{"formula": "gaseous toluene", "xc": "binary-encounter-Bethe (BEB) theory on G0W0 levels//ωB97X-D3(BJ)", "remark": "not checked against measurements", "total electron-impact ionization cross section Q_ion(10 eV) [Å²]": 0.329, "total electron-impact ionization cross section Q_ion(12 eV) [Å²]": 1.04, "total electron-impact ionization cross section Q_ion(15 eV) [Å²]": 2.81, "total electron-impact ionization cross section Q_ion(20 eV) [Å²]": 6.57, "total electron-impact ionization cross section Q_ion(30 eV) [Å²]": 12.1, "total electron-impact ionization cross section Q_ion(50 eV) [Å²]": 16.5}
{"formula": "gaseous Nb(tBu)F4", "case": "name: (tert-butyl)tetrafluoroniobium", "xc": "binary-encounter-Bethe (BEB) theory on Hartree-Fock orbitals with an ωB97M-V threshold", "remark": "not checked against measurements", "total electron-impact ionization cross section Q_ion(10 eV) [Å²]": 0.00228, "total electron-impact ionization cross section Q_ion(12 eV) [Å²]": 0.235, "total electron-impact ionization cross section Q_ion(15 eV) [Å²]": 0.733, "total electron-impact ionization cross section Q_ion(20 eV) [Å²]": 3.15, "total electron-impact ionization cross section Q_ion(30 eV) [Å²]": 8.56, "total electron-impact ionization cross section Q_ion(50 eV) [Å²]": 14.0}
{"formula": "gaseous SnF(dmamp)", "case": "name: (1-dimethylamino-2-methyl-2-propoxo)fluorotin", "xc": "binary-encounter-Bethe (BEB) theory on G0W0 levels//ωB97X-D3(BJ)", "remark": "not checked against measurements", "total electron-impact ionization cross section Q_ion(10 eV) [Å²]": 0.242, "total electron-impact ionization cross section Q_ion(12 eV) [Å²]": 1.05, "total electron-impact ionization cross section Q_ion(15 eV) [Å²]": 3.32, "total electron-impact ionization cross section Q_ion(20 eV) [Å²]": 8.87, "total electron-impact ionization cross section Q_ion(30 eV) [Å²]": 17.2, "total electron-impact ionization cross section Q_ion(50 eV) [Å²]": 24.3}
{"formula": "gaseous GaH2(NHtBu)", "case": "name: (tert-butylamido)dihydridogallium", "xc": "binary-encounter-Bethe (BEB) theory on G0W0 levels//ωB97X-D3(BJ)", "remark": "not checked against measurements", "total electron-impact ionization cross section Q_ion(10 eV) [Å²]": 0.158, "total electron-impact ionization cross section Q_ion(12 eV) [Å²]": 0.642, "total electron-impact ionization cross section Q_ion(15 eV) [Å²]": 2.48, "total electron-impact ionization cross section Q_ion(20 eV) [Å²]": 6.61, "total electron-impact ionization cross section Q_ion(30 eV) [Å²]": 12.4, "total electron-impact ionization cross section Q_ion(50 eV) [Å²]": 17.1}
{"formula": "gaseous CH3CHF", "case": "name: 1-fluoroethyl radical", "xc": "binary-encounter-Bethe (BEB) theory on G0W0 levels//ωB97X-D3(BJ)", "remark": "not checked against measurements", "total electron-impact ionization cross section Q_ion(10 eV) [Å²]": 0.0956, "total electron-impact ionization cross section Q_ion(12 eV) [Å²]": 0.241, "total electron-impact ionization cross section Q_ion(15 eV) [Å²]": 0.529, "total electron-impact ionization cross section Q_ion(20 eV) [Å²]": 1.68, "total electron-impact ionization cross section Q_ion(30 eV) [Å²]": 3.76, "total electron-impact ionization cross section Q_ion(50 eV) [Å²]": 5.74}
{"formula": "gaseous Mn(CF3)(CO)4", "case": "name: tetracarbonyl(trifluoromethyl)manganese", "xc": "binary-encounter-Bethe (BEB) theory on G0W0 levels//ωB97X-D3(BJ)", "remark": "not checked against measurements", "total electron-impact ionization cross section Q_ion(10 eV) [Å²]": 0.164, "total electron-impact ionization cross section Q_ion(12 eV) [Å²]": 0.622, "total electron-impact ionization cross section Q_ion(15 eV) [Å²]": 1.33, "total electron-impact ionization cross section Q_ion(20 eV) [Å²]": 4.22, "total electron-impact ionization cross section Q_ion(30 eV) [Å²]": 10.5, "total electron-impact ionization cross section Q_ion(50 eV) [Å²]": 17.0}
{"formula": "gaseous S(OEt)2", "case": "name: diethoxosulfur", "xc": "binary-encounter-Bethe (BEB) theory on Hartree-Fock orbitals with an ωB97M-V threshold", "remark": "not checked against measurements", "total electron-impact ionization cross section Q_ion(10 eV) [Å²]": 0.299, "total electron-impact ionization cross section Q_ion(12 eV) [Å²]": 0.691, "total electron-impact ionization cross section Q_ion(15 eV) [Å²]": 1.77, "total electron-impact ionization cross section Q_ion(20 eV) [Å²]": 4.98, "total electron-impact ionization cross section Q_ion(30 eV) [Å²]": 10.3, "total electron-impact ionization cross section Q_ion(50 eV) [Å²]": 15.1}
{"formula": "gaseous Ga(OH)", "case": "name: hydroxogallium", "xc": "binary-encounter-Bethe (BEB) theory on G0W0 levels//ωB97X-D3(BJ)", "remark": "not checked against measurements", "total electron-impact ionization cross section Q_ion(10 eV) [Å²]": 0.0616, "total electron-impact ionization cross section Q_ion(12 eV) [Å²]": 0.389, "total electron-impact ionization cross section Q_ion(15 eV) [Å²]": 1.13, "total electron-impact ionization cross section Q_ion(20 eV) [Å²]": 2.24, "total electron-impact ionization cross section Q_ion(30 eV) [Å²]": 3.70, "total electron-impact ionization cross section Q_ion(50 eV) [Å²]": 5.05}
{"formula": "gaseous GaMe2Ph", "case": "name: dimethyl(phenyl)gallium", "xc": "binary-encounter-Bethe (BEB) theory on G0W0 levels//ωB97X-D3(BJ)", "remark": "not checked against measurements", "total electron-impact ionization cross section Q_ion(10 eV) [Å²]": 0.371, "total electron-impact ionization cross section Q_ion(12 eV) [Å²]": 1.58, "total electron-impact ionization cross section Q_ion(15 eV) [Å²]": 4.22, "total electron-impact ionization cross section Q_ion(20 eV) [Å²]": 9.59, "total electron-impact ionization cross section Q_ion(30 eV) [Å²]": 17.1, "total electron-impact ionization cross section Q_ion(50 eV) [Å²]": 23.0}
{"formula": "gaseous CoH(CO)", "case": "name: carbonylhydridocobalt", "xc": "binary-encounter-Bethe (BEB) theory on Hartree-Fock orbitals with an ωB97M-V threshold", "remark": "not checked against measurements", "total electron-impact ionization cross section Q_ion(10 eV) [Å²]": 0.105}
{"formula": "gaseous IrH2F", "case": "name: fluorodihydridoiridium", "xc": "binary-encounter-Bethe (BEB) theory on G0W0 levels//ωB97X-D3(BJ)", "remark": "not checked against measurements", "total electron-impact ionization cross section Q_ion(10 eV) [Å²]": 0.0574, "total electron-impact ionization cross section Q_ion(12 eV) [Å²]": 0.591, "total electron-impact ionization cross section Q_ion(15 eV) [Å²]": 1.56, "total electron-impact ionization cross section Q_ion(20 eV) [Å²]": 3.58, "total electron-impact ionization cross section Q_ion(30 eV) [Å²]": 6.18, "total electron-impact ionization cross section Q_ion(50 eV) [Å²]": 8.24}
{"formula": "gaseous Nb(SiMe3)Cl4", "case": "name: tetrachloro(trimethylsilyl)niobium", "xc": "binary-encounter-Bethe (BEB) theory on Hartree-Fock orbitals with an ωB97M-V threshold", "remark": "not checked against measurements", "total electron-impact ionization cross section Q_ion(10 eV) [Å²]": 0.203, "total electron-impact ionization cross section Q_ion(12 eV) [Å²]": 0.559, "total electron-impact ionization cross section Q_ion(15 eV) [Å²]": 2.84, "total electron-impact ionization cross section Q_ion(20 eV) [Å²]": 9.56, "total electron-impact ionization cross section Q_ion(30 eV) [Å²]": 18.7, "total electron-impact ionization cross section Q_ion(50 eV) [Å²]": 26.0}